[HSE03] Hf5SSe8Te (space group Cm), sheet, 2 layers: computed electronic band gap = 0.9 eV